Zn3Hf (Pm-3m)
functional: r²SCAN
modulus of rigidity: 37 GPa

NaBPO4F (Cc)
functional: r²SCAN
cell volume per atom: 11.9 Å3/atom